DFT results

Cs2NaFeCl6 (I4/mmm), Se substituting for Cl, 1 in 18 | hybrid DFT (HSE06) | net spin magnetisation per cell: 14 Bohr magnetons | maximum site-projected spin moment: 4.196 Bohr magnetons